First-principles data

Crystal	Space group	Case	Theory	Remark	Result
amorphous SiO2 with 4.1 OH per 100 Å² of surface	-	reaction OH* + ethanedithiol → C2H5S2* + H2O (ethanedithiol = 1,2-ethanedithiol), in-plane cell area 1.45 nm²	r2SCAN+rVV10	this method missed its lab check on barriers; one patch of a glass that a learned potential made; the slab has a lower form	activation barrier (from the adsorbed state) 1.60 eV; transition-state energy (relative to the separated reactants) 0.71 eV
cleavage of the Si–O bond by aqueous HF2⁻ in the Si(OSiH3)2Cl-OSiH3 cluster model of SiO2	-	1 M etchant, 3 more waters treated explicitly, associative channel	PBE0-D3(BJ)/SMD//B3LYP-D4	this method missed its lab check; the change with temperature is unreliable	log10 of the Eyring rate per bond in s⁻¹ (80 °C, 1 mol/L of etchant) 2.9
low-density a-InGaZnO4 (ρ = 5.53 g/cm³)	-	In atom (bonded to 5 O; 2.52 Å from the defect) at an O vacancy holding one H (charge +1; as H on metal; the missing O was bonded to 1 In and 2 Zn; nearest metals Zn at 1.5 Å, Zn at 1.6 Å, In at 2.5 Å, Ga at 2.9 Å and Zn at 3.4 Å)	HSE06 on r2SCAN geometries	such values missed their lab check, which had only other elements; a learned potential made the glass	quadrupole coupling C_Q of ¹¹⁵In 156 MHz
the reaction CH3CH2C* → CH3CHC* + H* on Si-terminated ZrSi2(021) (axes c < a < b)	-	-	rev-vdW-DF2	this method missed its lab check	activation barrier from the adsorbed reactant 0.79 eV
beta-silicon nitride	P63/m	interstitial Ta, charge 0, spin 1/2, about S6 symmetry, nucleus: Si with 4 N at 1.73 to 1.74 Å, 5.36 Å from the atom with the most spin, mean of 6 alike	DD-PBE0 on HSE06 geometries	-	net spin on the atom (in its Voronoi cell) 0.000 electrons
Σ9 (114)[1-10] symmetric tilt grain boundary in bcc Fe	-	-	RPBE	the same calculation in r2SCAN missed its lab check	grain boundary energy 1.428 J/m²
silicon-I	-	substitutional Mg dopant, charge -1, spin 1/2, about C3v symmetry, nucleus: Si with 3 Si at 2.32 to 2.34 Å and 1 Mg at 2.51 Å, 4.17 Å from the atom with the most spin, mean of 3 alike	HSE	rough, as it's sensitive to the k-mesh; the isotropic part lacks core polarization	principal ²⁹Si hyperfine value (smallest in size) -7.14 MHz; principal ²⁹Si hyperfine value (middle in size) -7.40 MHz; principal ²⁹Si hyperfine value (largest in size) -19.2 MHz
ion-pair production of F⁻ and the loosely bound complex [CF3C(O)C(CF3)2]⁺ from C5F10O by electron impact in the gas phase	-	parent molecule: perfluoro(3-methyl-2-butanone)	ωB97M-V//ωB97X-D3(BJ)	not checked against measurements	thermochemical threshold energy at 0 K 8.82 eV
one Au atom on a free-standing 1H-MoSe2 monolayer with a top-bottom Se vacancy pair at the closest possible separation	-	adatom binding site, substrate supercell of 79 atoms	HSE06+rVV10 on r2SCAN+rVV10 geometries	-	highest filled level relative to the vacuum (on the atom's side) -5.19 eV; lowest empty level relative to the vacuum (on the atom's side) -4.01 eV
a-In2O3	-	O atom (bonded to 3 In; 3.95 Å from the defect) (the higher in coupling of 2 such) at interstitial H (charge +1; as a hydroxyl; nearest metals In at 2.6 Å, In at 2.6 Å, In at 2.7 Å, In at 3.1 Å and In at 3.3 Å)	HSE06 on r2SCAN geometries	such values missed their lab check; a learned potential made the glass	quadrupole coupling C_Q of ¹⁷O 5.62 MHz
amorphous Ga-Zn oxide (Ga:Zn = 1:2)	-	O atom (of a hydroxyl; neighbours Zn at 2.02 Å (which has 4 O), Zn at 2.05 Å (5 O); H at 0.971 Å; 0.97 Å from the defect) at an O vacancy holding two H (charge +2; as one H on metal and a hydroxyl; the missing O was bonded to 1 Ga and 3 Zn; nearest metals Ga at 1.9 Å, Zn at 1.9 Å, Zn at 2.1 Å, Zn at 2.8 Å and Zn at 3.3 Å)	LAK ΔSCF on r2SCAN geometries	a learned potential made the glass; without the cell's charged background, about 0.2 eV higher per unit of positive charge	core-level O 1s binding-energy shift (relative to its element's mean in the defect-free film) 0.94 eV
amorphous Al2O3 with 7.2 OH per 100 Å² of surface	-	reaction O-H* + Mo(NMe2)4 → O-Mo(NMe2)3* + HNMe2 (Mo(NMe2)4 = tetrakis(dimethylamido)molybdenum) at a full inhibitor layer of bis(dimethylamino)dimethylsilane (bound by SiMe2(NMe2)2 + H* → SiC4H12N* + C2H7N; 1.8 per nm²), less one molecule per cell,, in-plane cell area 1.11 nm²	rev-vdW-DF2//r2SCAN+rVV10	not checked against measurements; an unconfirmed saddle; one patch of a glass that a learned potential made; the slab has a lower form	transition-state energy (relative to the separated reactants) -0.53 eV; shift of the transition-state energy by the inhibitor (inhibited less uninhibited surface, each at its best site) 0.36 eV
SiCl3I* → SiCl2I* + Cl* on Ni/Si-terminated NiSi(111)	-	-	RPBE//rev-vdW-DF2	-	energy of the transition state relative to the gas-phase reactant 1.17 eV
the gas-phase dissociation WI6 → WI5 + I	-	-	PBE0-D3(BJ)//ωB97X-D3(BJ)	not checked against measurements; the neutral has a lower form	bond dissociation energy at 0 K 0.82 eV
gas-phase dissociative electron attachment e⁻ + SiHMe(OEt)2 → SiH(OEt)2⁻ + CH3	-	-	r2SCAN-D4//ωB97X-D3(BJ)	not checked against measurements	thermochemical threshold energy at 0 K 2.58 eV
gaseous VCp2	-	name: bis(cyclopentadienyl)vanadium	binary-encounter-Bethe (BEB) theory on Hartree-Fock orbitals with an ωB97M-V threshold	not checked against measurements; Hartree-Fock's electronic state may differ from DFT's	total electron-impact ionization cross section at 8 eV 0.464 Å²; total electron-impact ionization cross section at 10 eV 1.66 Å²; total electron-impact ionization cross section at 12 eV 3.38 Å²; total electron-impact ionization cross section at 15 eV 5.82 Å²; total electron-impact ionization cross section at 20 eV 10.9 Å²; total electron-impact ionization cross section at 30 eV 18.5 Å²
free pair of neutral iridium and bismuth atoms	-	lowest potential curve found, separated-atom asymptote set to zero	scalar-relativistic LDA	not checked against measurements	interaction energy (1 Å apart) 380.8 eV; interaction energy (1.1 Å apart) 242.6 eV
amorphous In-Zn oxide (In:Zn = 1:3)	-	O atom (bonded to 1 In and 4 Zn at 1.96 to 2.44 Å), defect-free, quenched sample 2	r²SCAN	such values missed their lab check; a learned potential made the glass	quadrupole coupling C_Q of ¹⁷O -1.90 MHz; field-gradient asymmetry η 0.63
gaseous ethylbenzene (PhEt)	-	C atom (bonded to H and 2 C; the 3rd highest in binding energy of 3 such; one of 2 alike), isolated molecule	RPBE ΔSCF on r2SCAN+rVV10 geometries	-	core-level C 1s binding energy (from the vacuum level, calibrated to one measured line) 289.90 eV; core-level C 1s binding-energy shift (relative to C bonded to 4 H in gaseous CH4) -0.94 eV
gadolinium-doped wurtzite GaN (33.3% of cation sites)	-	(0001) film, +1% epitaxial strain, one Ga32Gd16N48 SQS supercell	GGA-PBEsol	not checked against measurements	longitudinal sound speed along c at open circuit 5.70 km/s
gas-phase reaction [Ta(OMe)5]2 → 2 Ta(OMe)5	-	-	r2SCAN-D4//PBE0-D3(BJ)	not checked against measurements	dissociation enthalpy at 298 K 144.1 kJ/mol
amorphous SiCN:H with a hydrogen content of 39 at.% (simulation cell Si36N22C28H54)	-	reaction Si-H + H2S → Si-SH + H2 of one molecule with one Si-H bond, at one 1.5 Å bond picked for a low transition state, with the attacked Si bonded to 2 H, 1 N and 1 C, and the leaving H to 1 Si, in the product	r2SCAN+rVV10	the glass is a bond-switching model	distance from the attacked Si to the molecule's S 2.16 Å
ordered Ga0.125Al0.875N	Cm	interstitial W, atomically ordered alloy	r2SCAN with HSE06 band edges	a lower state may be missing; a charge may not be stable	highest stable charge 5 e; lowest stable charge -2 e
stack of two antiparallel HfSe2 monolayers slipping from the AbC AcB to the AbC BaC stacking sequence	-	+2% in-plane biaxial strain, sites labeled bottom to top, uppercase for anions and lowercase for cations	HSE06-D3(BJ) on r2SCAN+rVV10 geometries	not checked against measurements	change in the electrostatic potential step (vacuum above minus below) -77.5 mV; switchable 2D polarization (half the magnitude of the change in the vertical dipole per area) 0.343 pC/m
β-Ga2O3	C2/m	Sc on Ga's site, on the 4i site with 6 O neighbours at a mean 2.00 Å	DD-RSH-CAM	this charge state isn't settled	distance from the Sc atom to its nearest neighbour, O (charge +2) 1.99 Å; displacement of the Sc atom from the lattice site (charge +2) 0.28 Å; distance from the Sc atom to its nearest neighbour, O (charge +1) 2.02 Å; displacement of the Sc atom from the lattice site (charge +1) 0.05 Å; distance from the Sc atom to its nearest neighbour, O (charge 0) 2.02 Å; displacement of the Sc atom from the lattice site (charge 0) 0.04 Å
CHCHCHCC* → CHCHCH* + C2* over Ni-terminated δ-Ni2Si (100) (b < a < c)	-	-	harmonic transition-state theory on RPBE//rev-vdW-DF2	-	log10 of the forward rate constant in s⁻¹ (200 °C) 0.9; log10 of the forward rate constant in s⁻¹ (300 °C) 3.1; log10 of the forward rate constant in s⁻¹ (400 °C) 4.6; log10 of the backward rate constant in s⁻¹ (300 °C, per site at unit coverages) 4.0
ordered Sc0.125Al0.875N	Cm	substitutional Si on the Al site, alloy with ordered site occupancy, 4b crystallographic site with 4 adjacent nitrogen atoms, 1.89 Å away on average	DD-RSH-CAM	-	distance from the Si atom to its nearest neighbour, N (charge 0) 1.77 Å; displacement of the Si atom from the lattice site (charge 0) 0.15 Å; distance from the Si atom to its nearest neighbour, N (charge -1) 1.84 Å; displacement of the Si atom from the lattice site (charge -1) 0.40 Å
polar o-phase (Pca21) ZrO2 (100) film with 8 layers of metal ions and vacuum on both sides	-	unpassivated film, lattice optimized in the film plane, pre-relaxation areas, c is the polar axis	r2SCAN on r2SCAN+rVV10 geometries	not checked against measurements	energy of the crystal that it was cut from relative to the bulk monoclinic (P21/c) phase 50.0 meV per cation
SiI2 on the Co/Si-terminated (100) surface of CoSi	-	-	rev-vdW-DF2	some starts fell apart, so it may be short-lived	zero-point energy change on adsorption 0.03 eV; net Bader charge on the adsorbate -0.07 e; work function change on adsorption (one adsorbate per 1.17 nm²) 0.04 eV; highest harmonic wavenumber of the adsorbate 311 cm-1
WC	P-6m2	Ni migration by the vacancy mechanism, on C's site, paired with a vacancy of C	RPBE on r2SCAN geometries	the same calculation in r2SCAN missed its lab check	activation energy of diffusion at a fixed vacancy concentration 2.09 eV
HfCl3	P63/mcm	-	RPBE//rev-vdW-DF2	not checked against measurements; has imaginary modes; open d shells are described poorly without a U	harmonic free energy of formation at 200 °C (from solid Hf and Cl2 gas at 1 bar) -1.310 eV/atom; harmonic free energy of formation at 300 °C (from solid Hf and Cl2 gas at 1 bar) -1.253 eV/atom; harmonic free energy of formation at 400 °C (from solid Hf and Cl2 gas at 1 bar) -1.197 eV/atom
WS2 monolayer supported on a polar α-In2Se3-like Ga2S3 monolayer	-	2×2 WS2 on the octahedral side of a √3×√3 polar layer strained to match, 30° twist, P away from WS2	optB86b-vdW	not checked against measurements	valence band maximum relative to the vacuum above -5.892 eV; conduction band minimum relative to the vacuum above -5.318 eV